Calculations on AsSb3Se2Y6 (No. 5) with HSE12s yield a volume per atom of 26.8 Å³ per atom.
With HSE06, we obtain for Nb2Rh (I4/mcm) a D(E) averaged from about 0.2 eV below to about 0.2 eV above EF of 0.621 states/eV per atom.
With vdW-DF-cx, we obtain for AlB3PSb3 (No. 160) a D(E) averaged from about 0.2 eV below to about 0.2 eV above EF of 0.198 states/eV per atom.
Calculations on AsB2P (No. 122) with PET-MAD-S 1.6 (machine-learned potential) yield a volume per atom of 12.6 Å³ per atom.
With PET-MAD-S 1.6+D3(BJ) (machine-learned potential), we obtain for I6LuNa3 (No. 146) a Hill shear modulus of 6.98 GPa, an isotropic Young's modulus in the Voigt–Reuss–Hill (VRH) scheme of 18.35 GPa, a c11 of 23.61 GPa, a c12 of 11.20 GPa, a c13 of 13.32 GPa and a c33 of 26.88 GPa.
With r2SCAN, we obtain for ordered Mg0.2Hg0.6Zn0.2Te (No. 160) (-2.4% axial strain in the [11-20] direction) a wavenumber of the lowest-lying optical phonon at the Brillouin zone centre (negative if imaginary) of 16.10 cm⁻¹.
Calculations on Hf2S4Se4SnTi (No. 12) with rVV10 (remark: doubtful: it relaxed to a cell whose proportions differ from the given one's by over 8%) yield a volume per atom of 23.6 Å³ per atom.
With r²SCAN+D3(BJ), we obtain for ordered Ba0.2Sr0.2Ca0.6O (No. 8) (remark: doubtful: it includes the strain energy of another functional's geometry) an enthalpy of mixing ΔH_mix from the C2/m end members BaSr4O5 and BaCa4O5 of 11.78 meV per atom.
With HSE06+D3, we obtain for Br6RhSc (No. 5) a mass density of 4.452 g/cm³, a ⟨dNN⟩ of 2.507 Å, a unit cell dimension a of 6.500 Å, a length of lattice vector b of 11.24 Å, a cell length c of 6.736 Å and an angle between the a and c axes of the conventional cell of 108.0 degrees.
Calculations on ordered Hf0.2Zr0.8Se2 (No. 164) with TASK yield a conduction-band effective mass of 0.59 mₑ.
Calculations on B2 CoFe with PBEsol (remark: without LO-TO splitting) yield a highest optical phonon frequency at Γ of 258 cm⁻¹.
Calculations on Au3Zn (No. 187) with PBEsol yield a bulk elastic modulus of 156 GPa.
With PBEsol, we obtain for AsKLi2 (No. 160) (remark: without LO-TO splitting) a highest optical phonon frequency at Γ of 440 cm⁻¹.
With HISS, we obtain for CuScSe3Zn (No. 8) a theoretical minimum direct band gap of 2.678 eV.
Calculations on CuY3Zn2 (No. 164) with PET-OMAD-S (machine-learned potential) yield a wavenumber of the lowest-lying optical phonon at the Brillouin zone centre (negative if imaginary) of 67.84 cm⁻¹.
Calculations on Fr2H4Zn (No. 139) with SOGGA yield a conduction-band effective mass of 0.29 mₑ.
Calculations on ordered Rb0.5Cs0.5ScS2 (No. 187) with HLE17 yield a theoretical bandgap energy of 2.21 eV.
Calculations on F3O3Rb3Te (No. 146) with PBEsol yield a theoretical bandgap energy of 2.72 eV.
Calculations on F6NO2Pt (No. 65) with vdW-DF2 yield a D(E) averaged from about 0.2 eV below to about 0.2 eV above EF of 0.706 states/eV per atom, a spin polarisation near the Fermi level of -74.81 % and a maximum spin magnetic moment on a single atom of 0.452 μB.
With PBEsol, we obtain for Be6ZnS2Se5 (R3m) a conduction-band effective mass of 0.36 mₑ.
Calculations on ordered AlAs0.6Sb0.4 (No. 119) with LDA yield a conduction-band effective mass of 0.20 mₑ.
With PET-MAD-S 1.6 (machine-learned potential), we obtain for CsO8W2Y (No. 164) a Hill shear modulus of 14.11 GPa, an isotropic Young's modulus in the Voigt–Reuss–Hill (VRH) scheme of 35.85 GPa, a c11 of 61.36 GPa, a c12 of 30.47 GPa, a c13 of 13.15 GPa and a c33 of 26.75 GPa.
Calculations on NaCl-type GaTe (-1% axial strain in the [111] direction) with LDA yield a theoretical bandgap energy of 0.00 eV. In experiments on unstrained GaTe (C2/m), the band gap is 1.69 eV (298 K).
With r2SCAN, we obtain for ordered In0.8Al0.2P0.8Sb0.2 (No. 160) (lattice parameters set to In4AlAs4Sb values) (remark: without LO-TO splitting) a highest optical phonon frequency at Γ of 389 cm⁻¹.